When C10H8CdN2O4S (space group #113) is calculated with r²SCAN+rVV10, the zz component of the S electric-field-gradient tensor in its principal axis system is 0.60 ×10²¹ V/m², the quadrupole asymmetry parameter for sulfur is 0.00, the size of the S NMR quadrupolar coupling CQ is 1.01 MHz and the highest zero-field quadrupole resonance frequency of the S nuclei is 0.504 MHz.

When B2C2Tb (space group #127) is calculated with r²SCAN, the zz component of the B electric-field-gradient tensor in its principal axis system is 1.48 ×10²¹ V/m², the quadrupole asymmetry parameter for boron is 0.24, the size of the B NMR quadrupolar coupling CQ is 1.45 MHz, the highest zero-field quadrupole resonance frequency of the B nuclei is 0.733 MHz, the zz component of the C electric-field-gradient tensor in its principal axis system is 1.89 ×10²¹ V/m² and the quadrupole asymmetry parameter for carbon is 0.18.